Calculated properties

## Ca3GeN [Pm-3m, #221]
r²SCAN results
remark: the magnetic order is undecided
largest atomic moment: 0.30 μB
magnetisation: 0.06 T
size of the spin polarisation at Fermi level: 44 %
lead of parallel spins over the best other order: 2 meV per magnetic atom

## PbSnO4 [Cmmm]
r2SCAN0 results
magnetic moment: 0.0 μB/atom

## Y2HfO5 [Cmcm, #63]
r²SCAN results
shear modulus: 51 GPa
Young's modulus: 139 GPa

## MnAlB4 [P6/mmm, #191], double counting: fixed, bands: pbesol, kelvin: 600
PBEsol+DMFT at 600 K with a fixed double counting, paramagnetic results
paramagnet's gap by DMFT: 0.0 eV
paramagnet's largest lasting local moment along one axis by DMFT: 2.86 μB
largest instantaneous local moment along one axis by DMFT: 3.23 μB

## wolframite NiWO4
r2SCAN+U+rVV10 results
magnetic moment: 0.0 μB/atom

## BaNi8As4 [I4/m]
r²SCAN results
magnetic moment: 0.0 μB/atom

## Er3Co2Ga4 [P-6, #174]
r²SCAN results
density: 9.28 g/cm³
energy above competing phases: 54 meV/atom
states at Fermi level: 0.45 per eV per atom

## Hf3ZrC2 [R-3m, #166]
r²SCAN results
density: 10.87 g/cm³
energy above competing phases: 44 meV/atom
cohesive energy: 7.40 eV/atom
states at Fermi level: 0.57 per eV per atom